Calculated properties

When Ta9Nb2 (space group C2/m) is calculated with r2SCAN, the volume-normalised absorption cross-section of a small spherical particle in water over 400–700 nm is 18 μm²/μm³ and the volume-normalised absorption cross-section of a small spherical particle in water over 700–1350 nm is 3.7 μm²/μm³.
We ran r2SCAN on SrCu2Zn3 (space group P6/mmm) and found that its shear modulus G is 30.2 GPa, its Young's modulus (Y) is 79.9 GPa, its ν is 0.32, its density ρ is 6.62 g/cm^3, its B is 74.2 GPa and its elastic anisotropy (universal index) is 0.24.
We ran r2SCAN on monoclinic Zn3LiF8 (space group Cm, no. 8) and found that its bare plasma frequency ω_pl is 1.18 eV, its square root of the mean-square Fermi velocity is 1.69 ×10⁵ m/s, its ρ_0 × λ is 67.7 ×10⁻¹⁶ Ω m², its minimum unscreened plasma frequency is 0.33 eV, its maximum Drude plasma frequency is 1.92 eV and its ρλ along the most favorable axis is 26.2 ×10⁻¹⁶ Ω m².
We ran r2SCAN on orthorhombic PdAgCs2O4 (space group Amm2, no. 38) and found that its E_VBM − E_VBM(opposite spin) is 0.13 eV and its opposite-spin CBM relative to the overall CBM is 0.70 eV.
We ran r2SCAN on rhombohedral Sn2Co3Se2 (space group R-3m, no. 166) and found that its reflectance at a wavelength of 450 nm is 45 %, its reflectance at a wavelength of 550 nm is 45 %, its reflectance at a wavelength of 633 nm is 46 % and its reflectance at a wavelength of 650 nm is 47 %.
When tetragonal CmMnPO (space group P4/nmm, no. 129) is calculated with r2SCAN, the effective mass of conduction electrons within the a–b plane is 2.5 m_0.
We ran r2SCAN on trigonal Sn8InBa3 (space group P3m1, no. 156) and found that its unscreened free-carrier plasma energy ħω_p is 2.39 eV, its minimum Drude plasma frequency over polarization directions is 2.29 eV, its energy of the lowest-lying plasmon is 11.36 eV, its plasmonic quality factor −ε_1/ε_2 at 633 nm is 0.53, its α_s (opaque sample) is 30 % and its VLT (10 nm film) is 18 %.
When tetragonal Bi2AlTi4 (space group I4/mcm, no. 140) is calculated with r2SCAN, the magnetic moment on the titanium atom is 0.73 μ_B, the magnetic moment on the aluminum atom is -0.03 μ_B and the magnetic moment on the bismuth atom is -0.06 μ_B.
When cubic CrW2Nb (space group F-43m, no. 216) is calculated with r2SCAN, the interband part of Im ε(ω) at a photon energy of 3 eV is 22 and the interband part of Im ε(ω) at a photon energy of 5 eV is 18.
We ran r2SCAN on orthorhombic NbTiB2 (space group Amm2, no. 38) and found that its B_0 is 244 GPa.
When hexagonal CoAgO2 (space group P6_3/mmc, no. 194) is calculated with r2SCAN+U shifted to the HSE06 gap, the RI at 589 nm (polarization ⊥ c) is 2.91 and the n (E ∥ c, λ = 589 nm) is 2.76.
When tetragonal Zn2La5Te (space group I4/mcm, no. 140) is calculated with r2SCAN, the μ_0M_s is 0.010 T and the P(E_F) is -9 %.
When rhombohedral Ga4Pt2PdSr (space group R-3m, no. 166) is calculated with r2SCAN (remark: metallic, and in good metals electrons carry most of the heat), the K/μ is 2.48, the longitudinal wave velocity is 3.69 km s⁻¹, the shear sound velocity is 1.89 km s⁻¹, the mean sound speed is 2.12 km s⁻¹, the Debye characteristic temperature is 238 K and the minimum lattice thermal conductivity is 0.59 W/mK.
When monoclinic SrGeRuO5 (space group C2/c, no. 15) is calculated with r2SCAN shifted to the HSE06 gap, the zero-frequency electronic refractive index is 2.34, the optical permittivity ε_opt is 5.47, the index of refraction n for 589 nm light is 2.67, the zero-frequency electronic birefringence Δn(0) is 0.844, the birefringence (λ = 589 nm) is 1.398 and the energy at which direct absorption first reaches 1 per micrometre is 2.33 eV.
We ran r2SCAN on tetragonal Sn2CaS3 (space group I4/mmm, no. 139) and found that its enthalpy of formation is -1.1 eV atom⁻¹.
When triclinic CoLa2CaO6 (space group P-1, no. 2) is calculated with r2SCAN+U, the effective mass m_n* for electrons 6° away from the c axis is 6.1 m_0, the effective mass m_n* for electrons 24° away from the a axis is 18 m_0 and the effective electron mass at 11° to the b* axis is 37 m_0.
We ran r2SCAN+rVV10 on Tl3InNp2S6 (space group C2/m) and found that its μ_0M_s is 0.30 T and its P(E_F) is 100 %.
When rhombohedral Ag15Mg2Sr2 (space group R-3m, no. 166) is calculated with r2SCAN, the Sr 4d PDOS at E_F (states/eV/Sr atom) is 0.58 and the Ag 4d PDOS at E_F (states/eV/Ag atom) is 0.043.
We ran r2SCAN on Cs2AgF4 (space group I4/mmm) and found that its wavelength of the reflectance dip is 610 nm and its reflectivity at the dip is 3 %.
When orthorhombic MnBa2Se4 (space group Pnma, no. 62) is calculated with r2SCAN+rVV10, the electric field gradient V_zz at Mn is -2.11 ×10²¹ V/m², the asymmetry parameter of the electric field gradient at Mn is 0.06, the magnitude of the Mn quadrupole coupling constant is 16.9 MHz and the maximum manganese nuclear quadrupole resonance (NQR) frequency is 5.05 MHz.
We ran r2SCAN on LaYPd5Ge2 (space group P4/mmm) and found that its electronic DOS at the Fermi energy is 0.37 per eV per atom.
We ran r2SCAN on orthorhombic PtMgSi (space group Pnma, no. 62) and found that its spectral width of the hyperbolic regime is 0.00 eV and its average interband ε₂ between 800 and 2500 nm is 39.
We ran r2SCAN on Hf2MoAl3 (space group R-3m) and found that its unscreened free-carrier plasma energy ħω_p is 3.85 eV, its minimum Drude plasma frequency over polarization directions is 3.32 eV, its energy of the lowest-lying plasmon is 17.83 eV, its plasmonic quality factor −ε_1/ε_2 at 633 nm is 0.01, its α_s (opaque sample) is 43 % and its VLT (10 nm film) is 27 %.
When cubic MnCr (space group Pm-3m, no. 221) is calculated with r2SCAN, the electronic DOS at the Fermi energy is 0.67 per eV per atom.